Computed values

Crystal	Space group	Functional	Atomic volume [A^3/atom]
Ga5P4As	Imm2	PET-OMAD-S (machine-learned potential)	21